crystal, space group, case, measured, functional, remark, result
TiNiGe, P4/nmm, -, -, DFT-PBE, -, enthalpy of formation -0.63 eV/atom
TaSi₂C₃, P3m1, +1% isotropic strain within the (112̄0) plane, -, DFT-PBE, -, DOS near EF (about ±0.4 eV) 0.291 states/eV per atom; strain energy 3.332 meV/atom; average in-plane stress (σxx + σyy)/2 (tensile > 0) 4.524 GPa
GeSi7, Pmm2, -, -, AM05, without LO-TO splitting, maximum zone-center phonon frequency (no LO-TO splitting) 501 cm^-1
YScInN3, P3m1, +3% shear strain between [11-20] and [1-100], -, DFT-PBE, -, average nearest-neighbor distance 2.313 angstrom; shortest Y–neighbor distance in the first coordination shell 2.378 angstrom; distance from yttrium to the furthest atom in its first coordination sphere 2.404 angstrom
Ruddlesden–Popper Sr₃V₂O₇, -, "ε_[001] = -1%, uniaxial", -, rSCAN, -, theoretical Eg 0.00 eV
SbNbP₂Cl₂, P6̄m2, -, -, PBE+D3(BJ), -, length of lattice vector a 3.701 angstrom; c-axis lattice parameter 11.98 angstrom; volumetric mass density 4.060 g/cm3; average nearest-neighbor distance 2.652 angstrom; shortest Cl–neighbor distance in the first coordination shell 2.909 angstrom; distance from chlorine to the furthest atom in its first coordination sphere 2.909 angstrom
CoPt2NiSi4, Pm, "+1.5% biaxial strain in the (001) plane, other dimensions held", -, DFT-PBEsol, -, DOS near EF (about ±0.2 eV) 0.265 states/eV per atom; strain energy 8.380 meV/atom; average in-plane stress (σxx + σyy)/2 (tensile > 0) 6.428 GPa
CoPt₃Ni₂Si₃, P3m1, -, -, TPSS, doubtful: it includes the strain energy of another functional's geometry, enthalpy of formation -0.30 eV/atom
SiGe, Cm, -1.5% uniaxial strain along [100], "Si0.5Ge0.5 (alloy, amorphous): optical gap 1.43 eV (film, hydrogenated a-Si,Ge:H, about 50 at.% Ge, magnetron sputtered, Tauc plot)", DFT (LDA), -, theoretical Eg 0.18 eV
PbCaZr₂O₆, Cmmm, -, -, GW (G0W0 from PBE), -, theoretical Eg^dir 3.880 eV
A-type yttrium oxide, P3̄m1, P = 10 GPa, Y2O3 (Ia-3) at ambient pressure: electronic permittivity 3.64, DFT-PBE, -, "lowest ω_opt(Γ) (< 0 if imaginary) 147.6 cm^-1; relative permittivity εr (electronic contribution, averaged over directions) 4.470"
CuZnO2, Pmc21, -, -, SevenNet-l3i5 (machine-learned potential), -, lowest ω_opt(Γ) (< 0 if imaginary) 49.58 cm^-1
HT-clinoenstatite magnesium metasilicate, -, +1% isotropic strain within the (010) plane, -, DFT-r2SCAN, -, me* 0.41 mₑ
Cs₂HgSe, Fm3̄m, -, -, DFT-PBEsol, -, "lowest ω_opt(Γ) (< 0 if imaginary) 37.80 cm^-1; relative permittivity εr (electronic contribution, averaged over directions) 6.720; isotropically averaged refractive index n(λ → ∞) 2.592; linear birefringence (e-ray index minus o-ray index) 0.000"
Zn₇S₄Se₃, R3m, "ordering with R3m symmetry, 14% of pairs unlike", -, r2SCAN+D4, doubtful: it includes the strain energy of another functional's geometry, enthalpy of formation -0.93 eV/atom
HfSe₂ (hafnium diselenide), -, "two-dimensional crystal, with the lattice vectors of HfS₂", -, DFT-PBE, -, ionisation energy 5.20 eV